DFT results

reaction MoHCp(CO)3* → MoHCp(CO)2* + CO* on Mo(110) | RPBE//rev-vdW-DF2 (remark: it probably has a faster way to split) | transition-state energy relative to the adsorbed reactant: 0.01 eV | TS energy vs. gas-phase reactant: -2.88 eV
dissociation of adsorbed CHCHC into adsorbed CCHC and H on CN-precovered Rh(111) (2.0 CN per nm²), simulation cell of 1.01 nm² in the surface plane | RPBE//rev-vdW-DF2 | transition-state energy relative to the adsorbed reactant: 0.86 eV | activation barrier for the back reaction starting from separately adsorbed products: 0.48 eV | TS energy shift, covered minus clean surface, gas-referenced: 0.04 eV
dissociation of adsorbed CH3C(O)O into adsorbed CH2C(O)O and H on Ir(211) | RPBE//rev-vdW-DF2 | transition-state energy relative to the adsorbed reactant: 1.80 eV
reaction Ru(C2H5)Cp(CO)2* → Ru(cyclo[CCHCHCHCH])(C2H5)(CO)2* + H* on Ru(0001) precovered with 5.0 O per nm², simulation cell of 1.59 nm² in the surface plane | optB88-vdW//rev-vdW-DF2 (remark: the same calculation in rev-vdW-DF2 missed its lab check on clean surfaces' barriers) | transition-state energy relative to the adsorbed reactant: 0.62 eV | TS energy vs. gas-phase reactant: -1.48 eV | TS energy shift, covered minus clean surface, gas-referenced: 0.86 eV
*Al(N(CH3)2)3Cl → *Al(N(CH3)2)2Cl + *N(CH3)2 on RhAl(110) (Al/Rh termination) | optB88-vdW//rev-vdW-DF2 (remark: the same calculation in rev-vdW-DF2 missed its lab check; the barrier may be too low, as DFT didn't follow the whole path) | transition-state energy relative to the adsorbed reactant: 0.77 eV
dissociation step SiCl2SiCl3(a) → SiCl3(a) + SiCl2(a) on the Si-terminated (10-11) slab of hexagonal MoSi2 | rev-vdW-DF2 (remark: this method missed its lab check) | transition-state energy relative to the adsorbed reactant: 0.33 eV